Compound	System	Functional	Remark	E_rel (refs. bulk R-3c α phase and free H2O, 0 K) [meV per cation]	Relative energy of the source crystal with respect to bulk corundum-type α (R-3c) [meV per cation]
free-standing θ-Al2O3(-201) slab (C2/m) with 6 cation layers	2 H2O adsorbed per side per 41 Å², (2×1) surface unit cell, indices of the 11.8 × 2.9 × 5.6 Å bulk cell	one-shot HSE06 on r2SCAN+rVV10 orbitals and geometries	not checked against measurements	24.4	45.1